Computed values

Compound; Symmetry; System; Theory; Remark; Result
In5Sb3; I4/mmm; -; PBE; -; "N(E) within ~0.4 eV of E_F 0.507 states/eV per atom; maximum phonon frequency at Γ (simulation cell) 108.1 cm^-1"
FePtNi; P3m1; Ga substituting for Pt, 11.1% Ga; PBEsol; -; "N(E) within ~0.4 eV of E_F 0.975 states/eV per atom; spin polarization near the Fermi level -47.51 %; net spin magnetic moment per cell 32.37 Bohr magnetons; highest spin moment of any atom 2.742 Bohr magnetons"
rutile VO2; P42/mnm; at a (001) biaxial strain of +1.6%; WC; -; "N(E) within ~0.4 eV of E_F 0.507 states/eV per atom; spin polarization near the Fermi level 77.89 %; highest spin moment of any atom 1.014 Bohr magnetons"
NbWAlC; P-6m2; neutral aluminum-site vacancy (next to 6 Al and 6 Nb), 32-atom simulation cell; r2SCAN; -; N(E) within ~0.4 eV of E_F 0.442 states/eV per atom
BaAlSi; P-6m2; calcium substituting for barium, 1/8 substitution; PBEsol; -; N(E) within ~0.4 eV of E_F 0.500 states/eV per atom
NbO; Pm-3m; bismuth substituting for niobium, 1/12 substitution; SCAN; -; N(E) within ~0.4 eV of E_F 0.347 states/eV per atom
Pt3Ni3Ge2Si; Pm; -; r2SCAN; -; N(E) within ~0.4 eV of E_F 0.256 states/eV per atom
fluorite-type LuH2; -; neutral carbon in an interstitial position, 24-atom simulation cell; PBEsol; -; N(E) within ~0.4 eV of E_F 0.125 states/eV per atom
TaW3Si8; P4/mmm; molybdenum substituting for tungsten (site 2 of 2), 1/6 substitution; LDA (VWN); -; N(E) within ~0.4 eV of E_F 0.230 states/eV per atom
Z-phase NbCrN; -; -; PBEsol; -; N(E) within ~0.4 eV of E_F 0.410 states/eV per atom
Sn3SiGe2; Imm2; -; PBEsol; -; "N(E) within ~0.4 eV of E_F 0.126 states/eV per atom; mixing enthalpy with respect to I-4m2 SnGe and I-4m2 SnSi 7.882 meV per atom"
TiMo3N4; P63/mmc; -; PBEsol; -; N(E) within ~0.4 eV of E_F 0.451 states/eV per atom
TiS; P-6m2; -; PBEsol; -; N(E) within ~0.4 eV of E_F 0.311 states/eV per atom
RuCuAl4; R-3m; neutral ruthenium-site vacancy, 24-atom simulation cell; r2SCAN; -; N(E) within ~0.4 eV of E_F 0.371 states/eV per atom
InAuSb2; P3m1; neutral indium-site vacancy, 36-atom simulation cell; PBEsol; -; N(E) within ~0.4 eV of E_F 0.565 states/eV per atom
Ta4N5; I4/m; -; r2SCAN; -; N(E) within ~0.4 eV of E_F 0.182 states/eV per atom
NbMoSe2Te2; P3m1; vanadium substituting for molybdenum, 1/4 substitution; rev-vdW-DF2; doubtful; N(E) within ~0.4 eV of E_F 0.594 states/eV per atom
HfTi3N4; R-3m; neutral N interstitial, 32-atom cell; r2SCAN; -; N(E) within ~0.4 eV of E_F 0.359 states/eV per atom
ordered Sn0.5Ge0.5; Pmma; -; MS2; -; N(E) within ~0.4 eV of E_F 0.093 states/eV per atom
TiAl3C3; P63/mmc; phosphorus substituting for carbon (3-fold site), 1/18 substitution; PBE; -; N(E) within ~0.4 eV of E_F 0.240 states/eV per atom
TiMo5; P4/mmm; -; WC; -; N(E) within ~0.4 eV of E_F 0.637 states/eV per atom
NiAg3In8; P422; -; r2SCAN; -; "N(E) within ~0.4 eV of E_F 0.372 states/eV per atom; mixing enthalpy with respect to I4/mcm AgIn2 and I4/mcm NiIn2 16.99 meV per atom"
IrPtO4; P-3m1; chlorine substituting for oxygen (next to 3 Pt), biaxial ε_∥ = -1.6% on (0001), 6.25% Cl; PBE+D3(BJ); -; N(E) within ~0.4 eV of E_F 0.461 states/eV per atom
Si3C; P-4m2; neutral oxygen in an interstitial position, 32-atom simulation cell; PBE; -; N(E) within ~0.4 eV of E_F 0.147 states/eV per atom